Mo-Ir-Co compound MoIr₂Co [Ama2, orthorhombic], +3% uniaxial strain along [100] by TM => total magnetic moment per atom 0.26 Bohr magnetons per atom